Computed values

Task: estimate the r²SCAN on HSE06 geometries result for Tc on Ge's site in rutile GeO2 in P42/mnm (charge +2, spin 1/2, about D2h symmetry, nucleus: Ge with 6 O at 1.84 to 1.92 Å, 2.96 Å from the atom with the most spin, mean of 2 alike).
Answer: germanium-73 quadrupole coupling constant (QCC) 11.1 MHz and spin density integrated over the atom's Voronoi cell 0.019 electrons